Calculations on a neutral missing O atom (v(O)) (3-fold site) in NbSc₆O₁₂ [R3̄, rhombohedral] (periodic cell with 38 atoms) with r2SCAN meta-GGA yield an average outward breathing displacement of the defect's nearest neighbours of 0.211 Å and a maximum atomic displacement in the host lattice of 0.525 Å.
With r2SCAN meta-GGA, we obtain for neutral antisite Cu on the Te sublattice (Cu(Te)) (next to 3 Ag, 2 Sn and 1 Te) in SnCuAgTe₃ [P2₁/m, monoclinic] (periodic cell with 24 atoms) an average outward breathing displacement of the defect's nearest neighbours of -0.256 Å.
With r2SCAN meta-GGA, we obtain for a neutral missing Y atom (v(Y)) in Ni₃YSi₂ [P6₃/mmc, hexagonal] (periodic cell with 36 atoms) an average outward breathing displacement of the defect's nearest neighbours of -0.026 Å and a maximum atomic displacement in the host lattice of 0.097 Å.
With r2SCAN meta-GGA, we obtain for neutral antisite Y on the Pt sublattice (Y(Pt)) in CuPt₂Y [P4/mmm, tetragonal] (periodic cell with 32 atoms) an average outward breathing displacement of the defect's nearest neighbours of 0.080 Å and a maximum atomic displacement in the host lattice of 0.162 Å.
With r2SCAN meta-GGA, we obtain for a neutral missing In atom (v(In)) in Al₃In₃PAs₅ [R3, rhombohedral] (periodic cell with 24 atoms) an average outward breathing displacement of the defect's nearest neighbours of -0.217 Å and a maximum atomic displacement in the host lattice of 0.376 Å.
Calculations on neutral antisite vanadium on the In sublattice (site 2 of 2) in AlIn₂VO₆ [R3, rhombohedral] (periodic cell with 40 atoms) with HSE06 hybrid DFT yield an average outward breathing displacement of the defect's nearest neighbours of -0.095 Å and a maximum atomic displacement in the host lattice of 0.125 Å.
Calculations on a neutral missing Ga atom (v(Ga)) in Al₂Ga₂Yb [I4/mmm, tetragonal] (periodic cell with 25 atoms) with r2SCAN meta-GGA yield an average outward breathing displacement of the defect's nearest neighbours of -0.207 Å and a maximum atomic displacement in the host lattice of 0.338 Å.
Calculations on neutral antisite Fr on the Tl sublattice (Fr(Tl)) in TlFr₄F₅ [I4, tetragonal] (periodic cell with 40 atoms) with HSE06 hybrid DFT yield an average outward breathing displacement of the defect's nearest neighbours of 0.416 Å and a maximum atomic displacement in the host lattice of 0.416 Å.